* rubidium potassium indium iodide RbKIn2I4 (space group No. 10): r²SCAN+rVV10 shifted to the HSE06 gap E_onset (direct absorption, α = 1/μm) 3.35 eV, calculated absorption threshold measured from the band-gap energy 0.23 eV, E_onset (direct absorption, α = 10/μm) 3.85 eV, direct absorption coefficient at 589 nm 0.00 per μm, theoretical maximum power conversion efficiency of a 0.5 μm thick solar cell from direct absorption 2.3 %
* BaGdZn3GaO7 (space group P63mc): r²SCAN shifted to the HSE06 gap E_onset (direct absorption, α = 1/μm) 3.95 eV, calculated absorption threshold measured from the band-gap energy 0.07 eV, E_onset (direct absorption, α = 10/μm) 5.04 eV, direct absorption coefficient at 589 nm 0.00 per μm, theoretical maximum power conversion efficiency of a 0.5 μm thick solar cell from direct absorption 0.1 %
* Cs2OsO2Cl4 (space group No. 139): r²SCAN+rVV10 shifted to the HSE06 gap E_onset (direct absorption, α = 1/μm) 4.47 eV, calculated absorption threshold measured from the band-gap energy 1.37 eV, E_onset (direct absorption, α = 10/μm) 4.65 eV, direct absorption coefficient at 589 nm 0.00 per μm, theoretical maximum power conversion efficiency of a 0.5 μm thick solar cell from direct absorption 0.2 %
* β-SbO2 (space group No. 15): r²SCAN shifted to the HSE06 gap E_onset (direct absorption, α = 1/μm) 4.01 eV, calculated absorption threshold measured from the band-gap energy 0.49 eV, E_onset (direct absorption, α = 10/μm) 4.63 eV, direct absorption coefficient at 589 nm 0.00 per μm, theoretical maximum power conversion efficiency of a 0.5 μm thick solar cell from direct absorption 0.3 %
* rubidium thallium gallium bromide RbTlGa2Br8 (space group No. 148): r²SCAN+rVV10 shifted to the HSE06 gap E_onset (direct absorption, α = 1/μm) 4.59 eV, calculated absorption threshold measured from the band-gap energy 0.23 eV, E_onset (direct absorption, α = 10/μm) 4.98 eV, direct absorption coefficient at 589 nm 0.00 per μm, theoretical maximum power conversion efficiency of a 0.5 μm thick solar cell from direct absorption 0.0 %
* GaC4N2H4I3 (space group No. 2): r²SCAN+rVV10 shifted to the HSE06 gap E_onset (direct absorption, α = 1/μm) 3.32 eV, calculated absorption threshold measured from the band-gap energy 0.03 eV, E_onset (direct absorption, α = 10/μm) 4.84 eV, direct absorption coefficient at 589 nm 0.00 per μm, theoretical maximum power conversion efficiency of a 0.5 μm thick solar cell from direct absorption 2.1 %
* Sc2TiO5 (space group Cmc21): r²SCAN shifted to the HSE06 gap E_onset (direct absorption, α = 1/μm) 5.04 eV, calculated absorption threshold measured from the band-gap energy 0.06 eV, E_onset (direct absorption, α = 10/μm) 5.42 eV, direct absorption coefficient at 589 nm 0.00 per μm, theoretical maximum power conversion efficiency of a 0.5 μm thick solar cell from direct absorption 0.0 %
* Cd(XeF2)(BF4)2 (space group No. 14): r²SCAN+rVV10 shifted to the HSE06 gap E_onset (direct absorption, α = 1/μm) 5.28 eV, calculated absorption threshold measured from the band-gap energy 0.37 eV, E_onset (direct absorption, α = 10/μm) 6.65 eV, direct absorption coefficient at 589 nm 0.00 per μm, theoretical maximum power conversion efficiency of a 0.5 μm thick solar cell from direct absorption 0.0 %
* RbLiThSe3 (space group Cmcm): r²SCAN+rVV10 shifted to the HSE06 gap E_onset (direct absorption, α = 1/μm) 3.46 eV, calculated absorption threshold measured from the band-gap energy 0.28 eV, E_onset (direct absorption, α = 10/μm) 3.67 eV, direct absorption coefficient at 589 nm 0.00 per μm, theoretical maximum power conversion efficiency of a 0.5 μm thick solar cell from direct absorption 1.3 %
* bismuth indium sulfide BiIn2S4 (space group No. 126): r²SCAN+rVV10 shifted to the HSE06 gap E_onset (direct absorption, α = 1/μm) 2.95 eV, calculated absorption threshold measured from the band-gap energy 0.25 eV, E_onset (direct absorption, α = 10/μm) 3.05 eV, direct absorption coefficient at 589 nm 0.00 per μm, theoretical maximum power conversion efficiency of a 0.5 μm thick solar cell from direct absorption 4.6 %
* ZnSnF4 (space group P1): r²SCAN shifted to the HSE06 gap E_onset (direct absorption, α = 1/μm) 4.60 eV, calculated absorption threshold measured from the band-gap energy 0.09 eV, E_onset (direct absorption, α = 10/μm) 4.78 eV, direct absorption coefficient at 589 nm 0.00 per μm, theoretical maximum power conversion efficiency of a 0.5 μm thick solar cell from direct absorption 0.0 %
* CuZnP2O7 (space group No. 2): r²SCAN shifted to the HSE06 gap E_onset (direct absorption, α = 1/μm) 4.43 eV, calculated absorption threshold measured from the band-gap energy 0.03 eV, E_onset (direct absorption, α = 10/μm) 4.63 eV, direct absorption coefficient at 589 nm 0.00 per μm, theoretical maximum power conversion efficiency of a 0.5 μm thick solar cell from direct absorption 0.0 %